{"compound": "gaseous RuBr4", "method": "r²SCAN-D4//PBE0-D3(BJ)", "energy of the quintet relative to the singlet [kJ/mol]": -0.4, "singlet–triplet gap, E(triplet) − E(singlet) [kJ mol⁻¹]": 19.1}
{"compound": "gaseous Cr(CO)4", "method": "ωB97M(2)//PBE0-D3(BJ)", "energy of the quintet relative to the singlet [kJ/mol]": 136.2}
{"compound": "gaseous RuCl4", "method": "ωB97M(2)//PBE0-D3(BJ)", "remark": "a ground state's spin is unsure", "energy of the quintet relative to the singlet [kJ/mol]": 38.0, "singlet–triplet gap, E(triplet) − E(singlet) [kJ mol⁻¹]": 37.2}